Crystal  Space group  Theory  Enthalpy of formation [eV/atom]
AlNiCoTi  F-43m, #216  OFR2  -0.61